| compound | system | method | remark | result |
|---|---|---|---|---|
| aqueous [Fe(CH2O2)(OH)(H2O)4]²⁺ | octahedral, sextet, ligand bound by 1 carboxyl O, protonated at carboxyl O; ligand, in any protonation state: formate | B3LYP-D4/C-PCM with no outer waters | - | bond length from Fe to the ligand's carboxyl O 2.071 Å; bond length from Fe to hydroxide 1.866 Å; shortest bond length from Fe to water 2.073 Å; longest bond length from Fe to water 2.108 Å |
| aqueous [Fe(C4H5O4)(OH)(H2O)4]⁺ | octahedral, sextet, ligand bound by 1 carboxyl O, protonated at carboxyl O; ligand, in any protonation state: succinate | B3LYP-D4/C-PCM with no outer waters | - | bond length from Fe to the ligand's carboxyl O 1.965 Å; bond length from Fe to hydroxide 1.846 Å; shortest bond length from Fe to water 2.110 Å; longest bond length from Fe to water 2.170 Å |
| aqueous [Fe(C2H3O2)2(H2O)4]⁺ | octahedral, sextet, ligand bound by 2 carboxyl O; ligand, in any protonation state: acetate | B3LYP-D4/C-PCM with no outer waters | - | bond length from Fe to the ligand's carboxyl O 1.950 Å; shortest bond length from Fe to water 2.071 Å; longest bond length from Fe to water 2.109 Å |
| [Fe(C3H5NO2S)(H2O)3]+ in water | octahedral, sextet, ligand bound by 1 amine N, 1 carboxyl O and 1 thiol S; ligand, in any protonation state: L-cysteinate | B3LYP-D4/C-PCM with no outer waters | a ligand is largely a radical, so the oxidation state is only formal | bond length from Fe to the ligand's carboxyl O 2.053 Å; bond length from Fe to the ligand's amine N 2.161 Å; bond length from Fe to the ligand's thiol S 2.312 Å; shortest bond length from Fe to water 2.113 Å; longest bond length from Fe to water 2.175 Å |